{"compound": "Fe5Ni", "space_group": "Cmmm", "system": "(010) surface, 7.8 Å film", "method": "SevenNet-0 (machine-learned potential)", "surface energy γ [J/m²]": 1.4}
{"compound": "B20 cobalt monosilicide(001) surface", "system": "film thickness 11.0 Å", "method": "optB86b-vdW", "remark": "doubtful: it includes the strain energy of another functional's geometry", "surface energy γ [J/m²]": 2.3}
{"compound": "TiO2-II", "space_group": "Pbcn", "system": "(100) surface, 4.5 Å film", "method": "LDA", "surface energy γ [J/m²]": 1.5, "experiment": "TiO2 (rutile, P42/mnm): mean surface energy = 2.2 J/m² (surface enthalpy)"}
{"compound": "MoHfC(11-20) surface", "space_group": "P3m1, no. 156", "system": "film thickness 6.3 Å", "method": "PBE", "surface energy γ [J/m²]": 2.7}
{"compound": "Co", "space_group": "Fm-3m", "system": "(001) surface, 6.9 Å film", "method": "PBEsol", "surface energy γ [J/m²]": 2.9, "experiment": "Co (Fm-3m): mean surface energy = 1.95 J/m² (solid at melting point)"}
{"compound": "thallium bismuth ditelluride(10-10) surface", "space_group": "R-3m, no. 166", "system": "film thickness 5.3 Å", "method": "SevenNet-0 (machine-learned potential)", "surface energy γ [J/m²]": 0.2}
{"compound": "Pb6S5Se(10-10) surface", "space_group": "P-3m1, no. 164", "system": "film thickness 7.4 Å", "method": "LAK", "remark": "doubtful: it includes the strain energy of another functional's geometry", "surface energy γ [J/m²]": 0.4}
{"compound": "ZnCd2Te3(110) surface", "space_group": "Cmc21, no. 36", "system": "film thickness 8.8 Å", "method": "RPBE", "remark": "doubtful: it includes the strain energy of another functional's geometry", "surface energy γ [J/m²]": 0.2}
{"compound": "AuPd(11-20) surface", "space_group": "R-3m, no. 166", "system": "film thickness 4.3 Å", "method": "PBE", "surface energy γ [J/m²]": 1.3}
{"compound": "AlSc2N3(001) surface", "space_group": "Immm, no. 71", "system": "film thickness 9.2 Å", "method": "vdW-DF2", "surface energy γ [J/m²]": 2.5}
{"compound": "PbSi5C6(10-10) surface", "space_group": "P31m, no. 157", "system": "film thickness 4.8 Å", "method": "PBEsol", "remark": "doubtful: it includes the strain energy of another functional's geometry", "surface energy γ [J/m²]": 2.7}
{"compound": "Ag3Au(001) surface", "space_group": "C2/m, no. 12", "system": "film thickness 9.8 Å", "method": "MACE-MPA-0 (machine-learned potential)", "surface energy γ [J/m²]": 0.8}
{"compound": "LiPS3", "space_group": "C2/m", "system": "(110) surface, 22.5 Å film", "method": "MACE-MPA-0 (machine-learned potential)", "surface energy γ [J/m²]": 0.0}
{"compound": "Ni2CoSi6(10-10) surface", "space_group": "P-3m1, no. 164", "system": "film thickness 6.6 Å", "method": "r2SCAN", "remark": "doubtful: it includes the strain energy of another functional's geometry", "surface energy γ [J/m²]": 1.8}
{"compound": "moganite (SiO2)", "space_group": "C2/c", "system": "(001) surface, 3.4 Å film", "method": "r2SCAN", "surface energy γ [J/m²]": 1.0, "experiment": "SiO2 (phase not stated): mean surface energy = 0.287 J/m² (surface free energy in vacuo)"}
{"compound": "IrTaSi2(100) surface", "space_group": "Pmn21, no. 31", "system": "film thickness 10.3 Å", "method": "PBEsol", "remark": "doubtful: it includes the strain energy of another functional's geometry", "surface energy γ [J/m²]": 1.6}
{"compound": "IrLaSi3(100) surface", "space_group": "I4mm, no. 107", "system": "film thickness 4.3 Å", "method": "PBEsol", "remark": "doubtful: it includes the strain energy of another functional's geometry", "surface energy γ [J/m²]": 1.5}
{"compound": "MoGeSi", "space_group": "Cmcm", "system": "(001) surface, 11.6 Å film", "method": "MACE-MPA-0 (machine-learned potential)", "surface energy γ [J/m²]": 1.5}
{"compound": "NbTa2CN2(010) surface", "space_group": "Amm2, no. 38", "system": "film thickness 9.2 Å", "method": "MACE-MPA-0 (machine-learned potential)", "surface energy γ [J/m²]": 2.5}
{"compound": "ordered Cd0.5Zn0.5Se0.5Te0.5(11-20) surface", "space_group": "R3m, no. 160", "system": "film thickness 8.8 Å", "method": "SevenNet-0+D3(BJ) (machine-learned potential)", "surface energy γ [J/m²]": 0.4}
{"compound": "L12 ZrIr3", "space_group": "Pm-3m", "system": "(111) surface, 4.6 Å film", "method": "r2SCAN", "remark": "doubtful: it includes the strain energy of another functional's geometry", "surface energy γ [J/m²]": 2.4}
{"compound": "ordered NiGe0.5Si0.5(100) surface", "space_group": "P21, no. 4", "system": "film thickness 9.2 Å", "method": "r2SCAN", "remark": "doubtful: it includes the strain energy of another functional's geometry", "surface energy γ [J/m²]": 0.6}
{"compound": "MnFeNi2", "space_group": "P4/mmm", "system": "(110) surface, 7.4 Å film", "method": "PBE", "surface energy γ [J/m²]": 2.0}
{"compound": "Cs2PtH3F3", "space_group": "Fmm2", "system": "(110) surface, 9.3 Å film", "method": "r2SCAN", "surface energy γ [J/m²]": 0.2}
{"compound": "D022 Ni3V(100) surface", "system": "film thickness 5.2 Å", "method": "PBEsol", "surface energy γ [J/m²]": 3.1}
{"compound": "ordered In0.5Ga0.5Sb(11-20) surface", "space_group": "P3m1, no. 156", "system": "film thickness 9.1 Å", "method": "PBEsol+D3", "remark": "doubtful: it includes the strain energy of another functional's geometry", "surface energy γ [J/m²]": 0.5}
{"compound": "PtRu3(111) surface", "space_group": "Pm-3m, no. 221", "system": "film thickness 6.6 Å", "method": "PBE", "remark": "doubtful: it includes the strain energy of another functional's geometry", "surface energy γ [J/m²]": 2.2}
{"compound": "CrNbC2", "space_group": "P-6m2", "system": "(11-20) surface, 8.7 Å film", "method": "PBEsol", "remark": "doubtful: it includes the strain energy of another functional's geometry", "surface energy γ [J/m²]": 2.9}
{"compound": "FeB-type titanium monosilicide(100) surface", "space_group": "Pnma, no. 62", "system": "film thickness 9.7 Å", "method": "PET-OMAD-S (machine-learned potential)", "surface energy γ [J/m²]": 2.5}
{"compound": "PdNiSi", "space_group": "Amm2", "system": "(010) surface, 11.2 Å film", "method": "r2SCAN", "remark": "doubtful: it includes the strain energy of another functional's geometry", "surface energy γ [J/m²]": 1.6}
{"compound": "tungsten digermanide(001) surface", "space_group": "I4/mmm, no. 139", "system": "film thickness 12.3 Å", "method": "r²SCAN+rVV10", "remark": "doubtful: it includes the strain energy of another functional's geometry", "surface energy γ [J/m²]": 1.9}
{"compound": "Ta2Be(101) surface", "space_group": "I4/mcm, no. 140", "system": "film thickness 9.4 Å", "method": "PBEsol", "surface energy γ [J/m²]": 3.1}